Computed values

tetragonal Zr5Zn4Si4 (I4/m) | r2SCAN | bare intraband plasma frequency ħω_p 2.71 eV | minimum unscreened ħω_p over polarizations 2.53 eV | lowest plasmon frequency 17.04 eV | percentage of solar radiation absorbed by an opaque slab 46 % | luminous transmittance T_lum for a 10 nm thin film 23 % | bandwidth of hyperbolic dispersion 0.00 eV